When the (110) surface of Sr2CuGa7 [P-4m2] is calculated with DFT (r2SCAN), the surface energy is 0.90 J/m². We ran DFT (PBEsol) on the (11-20) surface of YRu3B2 [P6/mmm] and found that its surface energy is 2.51 J/m². We ran DFT (r2SCAN) on the (20-1) surface of Sr2ZnAl3 [Cm] and found that its surface energy is 0.61 J/m². When the tetragonal Fe8Ga (310) surface [No. 139] is calculated with DFT (r2SCAN), the surface energy is 2.32 J/m². We ran r2SCAN+rVV10 on the monoclinic ordered AgGaTe0.5S1.5 (11-1) surface [No. 5] and found that its surface energy is 0.51 J/m². We ran DFT (r2SCAN) on the (10-1) surface of NbW2Mo8 [C2/m] and found that its surface energy is 3.24 J/m². When the orthorhombic NbRuB (301) surface [No. 51] is calculated with DFT (r2SCAN), the surface energy is 3.07 J/m². We ran r2SCAN+rVV10 on the 1T-niobium diselenide (0001) surface and found that its surface energy is 0.21 J/m². When the tetragonal BaCuSeF (100) surface [No. 129] is calculated with DFT (r2SCAN), the surface energy is 0.51 J/m². When the tetragonal Fe3Co7 (110) surface [No. 123] is calculated with r2SCAN+rVV10, the surface energy is 2.94 J/m². When the orthorhombic Mg3Ag2Ga9 (130) surface [No. 71] is calculated with DFT (r2SCAN), the surface energy is 0.67 J/m². When the (11-24) surface of RaAl(BO3)F2 [P-62c] is calculated with DFT (r2SCAN), the surface energy is 0.77 J/m². We ran DFT (r2SCAN) on the (331) surface of YMgZn2 [Fm-3m] and found that its surface energy is 1.29 J/m². We ran DFT (r2SCAN) on the (10-2) surface of Sc3ReO [C2/m] and found that its surface energy is 1.49 J/m². We ran DFT (r2SCAN) on the triclinic Sr3Ge2B6O16 (110) surface [No. 2] (remark: may be polar) and found that its surface energy is 0.96 J/m². When the rhombohedral Zr3NbCo8 (0001) surface [No. 160] is calculated with DFT (r2SCAN), the surface energy is 2.43 J/m². We ran DFT (r2SCAN) on the trigonal Ti6N (0001) surface [No. 162] and found that its surface energy is 2.43 J/m². We ran r2SCAN+rVV10 on the (20-1) surface of In2Si2O7 [C2/m] and found that its surface energy is 1.41 J/m². We ran DFT (r2SCAN) on the (10-10) surface of Sc2AsSe [P63/mmc] and found that its surface energy is 0.90 J/m². When the (100) surface of Li3ZnAl2 [I41/amd] is calculated with DFT (r2SCAN), the surface energy is 0.97 J/m². We ran r2SCAN+rVV10 on the orthorhombic Gd3ScO6 (221) surface [No. 36] and found that its surface energy is 1.33 J/m². We ran DFT (r2SCAN) on the tetragonal OsGa3 (001) surface [No. 136] (remark: may be polar) and found that its surface energy is 1.76 J/m². We ran r2SCAN+rVV10 on the (0001) surface of BaMg5As4 [P-3m1] and found that its surface energy is 0.63 J/m². We ran DFT (r2SCAN) on the rhombohedral SrZr3N4 (01-18) surface [No. 166] and found that its surface energy is 1.19 J/m². When the orthorhombic Hf2CuGe4 (010) surface [No. 63] is calculated with DFT-LDA, the surface energy is 1.51 J/m². We ran DFT (r2SCAN) on the (100) surface of InSb(P2O7)2 [Pna21] and found that its surface energy is 1.03 J/m². We ran DFT (r2SCAN) on the monoclinic Tm2Mo3Si4 (100) surface [No. 14] and found that its surface energy is 1.79 J/m². We ran DFT (r2SCAN) on the orthorhombic Ca2NbO4 (101) surface [No. 55] and found that its surface energy is 0.96 J/m². We ran DFT (r2SCAN) on the trigonal HfMn3 (10-11) surface [No. 156] and found that its surface energy is 2.11 J/m². When the cubic magnesium chromite (100) surface [No. 227] is calculated with DFT (r2SCAN) (remark: may be polar), the surface energy is 2.02 J/m². When the trigonal Nd3N2 (10-12) surface [No. 164] is calculated with DFT (r2SCAN), the surface energy is 0.84 J/m². When the orthorhombic Ho2Ni2Al (112) surface [No. 71] (NM calculation) is calculated with DFT (r2SCAN), the surface energy is 1.38 J/m².